{"compound": "Ni2FeO4", "space_group": "Fd-3m", "system": "(111) surface, ending in half a plane of Ni over Fe", "method": "DFT (r2SCAN)", "m_loc of the uppermost Ni sites [μ_B]": 1.34, "m_loc of the uppermost Fe sites [μ_B]": 3.35}
{"compound": "AgFe(SeO3)2(100)", "space_group": "Pna21, orthorhombic", "system": "terminated by O over O, Se, O and Ag", "method": "r²SCAN+U", "m_loc of the uppermost Fe sites [μ_B]": 3.83}